DFT results

GGA-PBEsol run on InAl₅P₆ (space group P3m1, no. 156), with the lattice vectors of InAl₅As₆ finished: static dielectric constant ε0 = 12.1
GGA-PBEsol run on ScCuS2 (space group P3m1), -0.8% uniaxial strain along [0001] finished: static dielectric constant ε0 = 19.8
GGA-PBE run on CuAu-ordered InGaP₂, under biaxial strain of +1.5% in the (001) plane (remark: doubtful) finished: static dielectric constant ε0 = 15.0
GGA-PBE run on BeZnO₂ (space group P3m1, no. 156) finished: static dielectric constant ε0 = 10.3